Formula & Space group & System & Functional & Remark & Result & experimental value \\
\hline
ordered MgS0.75Se0.125Te0.125 & Cm & - & PBEsol & - & crystal density 2.554 g/cm^3; ⟨dNN⟩ 2.472 Å; a 27.50 Å; lattice parameter b 4.100 Å; unit-cell parameter c 7.082 Å; cell angle beta (conventional cell) 104.9 degrees & - \\
Pd5AlI2 & I4/mmm & - & r²SCAN & - & DOS within ~0.2 eV of EF 0.373 states/eV per atom & - \\
alpha-cristobalite SiO2 & P43212 & Sn substituting for Si, 1 in 8 & PBEsol & - & ΔE_sub 4.75 eV & - \\
rock-salt CdS & Fm-3m & (110) surface, 17.2 Å film & PBE & - & electron work function 5.04 eV & CdS (P63mc): work function = 5.01 eV \\
AuP2I & Pmma & - & PET-OMAD-S (machine-learned potential) & doubtful: it relaxed to a cell whose proportions differ from the given one's by over 8% & average volume per atom 22.9 Å3/atom & - \\
tetragonal WO3(1 0 0) surface & P4/ncc & 7.9 Å film & vdW-DF-cx & - & IP 8.26 eV & - \\
rock salt InN(0 0 1) surface & - & 9.4 Å film & PBE & - & electron work function 4.27 eV & - \\
barium tantalum titanium oxide (Ba3TaTi2O9) & P-3m1 & - & r²SCAN & - & DOS within ~0.4 eV of EF 0.214 states/eV per atom & - \\